Calculated properties

MgWRu2 (Fm-3m), (111) surface, ending in Mg over Ru / r²SCAN / workfunction 3.7 eV
(001) Sc4Mg3Ga surface (P4/mmm), Sc-terminated, with Mg beneath / r²SCAN / workfunction 3.1 eV
(110) Mn3GaN surface (Pm-3m), terminated by half a plane of Mn, with MnGaN beneath / r²SCAN / workfunction 3.9 eV
(010) HfTi2Mn surface (Immm), HfTi2Mn-terminated, with HfTi2Mn beneath / r²SCAN / workfunction 4.4 eV